V5Rh6Ni (space group Immm), -1% uniaxial strain along [100]; DFT-HSE06; calculated band gap 0.00 eV
Rb4NaAgLi2Te4 (space group I-42m); DFT-HSE06; calculated band gap 2.52 eV
Ba₂SrHf₃O₉ (space group P4/mmm), pressurized to 3 GPa; HSE06@PBE; calculated band gap 5.43 eV
Sn₃SeTe₂ (space group I4/mmm), pressurized to 1 GPa; HSE03; calculated band gap 0.00 eV
Rb2ZnSnTe4 (space group I-42m); M11; calculated band gap 5.46 eV
YCuNiGe2 (space group I-4m2); PBEsol+SOC; calculated band gap 0.00 eV
Hf₃MoCo₂Ge₃ (space group Amm2); TASK; calculated band gap 0.00 eV
Ag₂UF₆ (space group P6̄2m); DFT-HSE06; calculated band gap 3.04 eV
ordered In₀.₇₅Ga₀.₂₅Sb (space group I4̄2m), -1% uniaxial deformation along [110]; HSEsol; calculated band gap 0.21 eV
RbNaZnSe₂ (space group C2/c), lattice fixed to that of RbNaZnS₂; DFT-r2SCAN; calculated band gap 2.84 eV
YInCl₆ (space group C2/c); PBEsol0; calculated band gap 5.78 eV
Ca4Cd2As2BiSb (space group Cm), on the lattice of Ca4Mg2As2BiSb; DFT-HSE06; calculated band gap 1.08 eV
TiCu₅ (space group F4̄3m), +1.5% uniaxial deformation along [110]; DFT-HSE06; calculated band gap 0.00 eV
high-pressure clinoenstatite (magnesium metasilicate) (space group C2/c), biaxially strained by +2% in the (100) plane, cell otherwise fixed; DD-RSH-CAM; calculated band gap 8.64 eV [lab value: unstrained MgSiO3 (enstatite, Pbca): band gap 8.8 eV (300 K, normal-incidence specular reflectance)]
Hf₂ZrVN₄ (space group Pmmm); DFT-r2SCAN; calculated band gap 0.00 eV
Co₅Cu₇ (space group Cmmm); HSE12s; calculated band gap 0.00 eV
Al5As3Se3 (space group Pmm2); DD-r²SCANH; calculated band gap 2.35 eV
CsAlSe₂ (space group Immm), pressurized to 8 GPa; TPSSh; calculated band gap 2.99 eV
VFe (space group P4/nmm); AM05; calculated band gap 0.00 eV
VPb₂ (space group P6₂22); rMS-RPBEl (remark: not the ground state); calculated band gap 0.00 eV
SbInF₆ (space group R3̄), biaxially strained by -2.25% in the (0001) plane, cell otherwise fixed; DFT-PBEsol; calculated band gap 3.01 eV
SbS2 (space group C2/m), -3% biaxial strain in the (001) plane; GW (G₀W₀@r²SCAN); calculated band gap 1.83 eV
LaPt₄AuGa₂ (space group R3̄m), lattice fixed to that of LaPt₄CuGa₂; DFT-r2SCAN; calculated band gap 0.00 eV
FeGaAl (space group I4mm); DFT-HSE06; calculated band gap 0.93 eV